First-principles data

crystal  space group  system  method  remark  result
TiSiO4  I-4  -1.5% biaxial strain in the (001) plane  DFT (LDA)  doubtful: the cell's symmetry or starting geometry may have kept it from a lower structure  energy relative to the unstrained cell 2.485 meV/atom; mean in-plane stress, positive in tension -1.379 GPa
MgLaAgSi2  I-4m2  -  MACE-MPA-0 (machine-learned potential)  -  lowest optical phonon at the zone centre (negative if imaginary) 91.19 cm⁻¹
RuNiGaAl  #47  -  DFT-PBEsol  -  density of states within about 0.2 eV of the Fermi level 0.310 states/eV per atom; mean Fermi velocity 5.196 10⁵ m/s; shear modulus (Hill average) 99.24 GPa; Young's modulus (Hill average) 255.8 GPa; Drude plasma energy (mean over directions) 4.792 eV; resistivity times mean free path, ρλ (mean over directions) 15.28 10⁻¹⁶ Ω m²
Mg3Ti2Ru  #123  -  DFT-PBEsol  -  formation energy -0.12 eV per atom